DFT (PBEsol) run on Rb2Li2SiO4 (space group P-1) finished: average volume per atom = 14.1 Å^3/atom